Calculated properties

monoclinic SnGe3Si2N8 (Pm, no. 6) was studied in MACE-MPA-0 (machine-learned potential), where its ΔH_f equals -0.37 eV/atom.